In3AlGa2As3Sb3 (P31m) / DFT (r2SCAN) (remark: doubtful: the gap is so narrow that the bands may be inverted) / hole conductivity effective mass (directional harmonic mean): 0.082 m_0
Ta3VW4 (No. 123) / DFT (PBEsol) / bulk modulus B_0: 262 GPa
Sc4Zn3Si (R-3m), (10-10) surface, 5.4 Å film / hybrid DFT (HSE06) (remark: doubtful: it includes the strain energy of another functional's geometry) / surface formation energy: 1.47 J/m^2
Y3Rh2AuZn3 (No. 157), neutral point defect V_{Rh}, 27-atom cell / DFT-LDA / density of states within about 0.4 eV of the Fermi energy: 0.631 states/eV per atom
Hf2Ge(101) surface (No. 140), 8.2 Å film / DFT (PBEsol) / density of states within about 0.2 eV of the Fermi energy: 0.725 states/eV per atom
TaW3Se7Te (No. 156), neutral point defect V_{W} (site 3 of 3), 48-atom cell / hybrid DFT (HSE06) / density of states within about 0.4 eV of the Fermi energy: 0.357 states/eV per atom
TiCuGeSi(100) surface (No. 129), 10.8 Å film / DFT (PBEsol) / density of states within about 0.2 eV of the Fermi energy: 0.636 states/eV per atom
BaMg3La2(110) surface (No. 123), 11.3 Å film / BEEF-vdW / electron work function: 3.02 eV
La3Cu4P4 (Immm), neutral C interstitial, 33-atom cell, from the pure elements / DFT-LDA (remark: doubtful: it includes the strain energy of another functional's geometry) / E_form: 2.59 eV
Nb2CrIr9 (No. 123), neutral point defect V_{Ir} (site 4 of 4), 48-atom cell / DFT (r2SCAN) / density of states within about 0.4 eV of the Fermi energy: 0.641 states/eV per atom / spin polarization ratio near the Fermi energy: 25.61 % / net spin magnetization integrated over the cell: 6.658 μB / maximum local spin moment: 2.692 μB
Ca2TiO4 (No. 70), neutral point defect V_{Ca}, 28-atom cell / DD-PBE0 / net spin magnetization integrated over the cell: 2 μB
Ag6ZnGa (No. 123), neutral point defect V_{Zn}, 32-atom cell / DFT (r2SCAN) / density of states within about 0.4 eV of the Fermi energy: 0.285 states/eV per atom
Mg4Pt2Ga3 (C2/m), (100) surface, 13.6 Å film / DFT (r2SCAN) / surface formation energy: 0.95 J/m^2
LuTeH(11-20) surface (No. 187), 9.6 Å film / r2SCAN+D3(BJ)-ATM+SOC / surface formation energy: 0.95 J/m^2
HfTiNi2Si2 (R3m), (11-20) surface, 7.9 Å film / DFT (r2SCAN) / electron affinity: 3.93 eV
Ti3InN(100) surface (No. 12), 4.4 Å film / WC / density of states within about 0.2 eV of the Fermi energy: 1.140 states/eV per atom